DFT results

According to HSE06, Cr_Ga in wurtzite gallium(III) nitride (charge +1, spin 1, about C3v symmetry, nucleus: Ga with 4 N at 1.93 to 2.00 Å, 3.18 Å from the atom with the most spin, mean of 3 alike) has a nuclear quadrupole coupling constant (NQCC) of gallium-69 of 17.8 MHz, an asymmetry parameter η of 0.06, an integrated spin magnetization in the atom's Voronoi volume of 0.006 electrons, a s-projected spin magnetization within the atom's PAW sphere of 0.003 electrons and a p-projected spin magnetization within the atom's PAW sphere of 0.005 electrons.